Calculated properties

Task: estimate the HISS result for Zn on Al's site near the interface of amorphous Al2O3 on amorphous InGaZn4O7 (0.1 Å into the amorphous Al2O3 from interface 2, at a site bonded to 4 O) (remark: one site in one model; the same calculation in HSE06 missed its lab check).
Answer: E(0/-1) − EV, with EV of amorphous InGaZn4O7 1.29 eV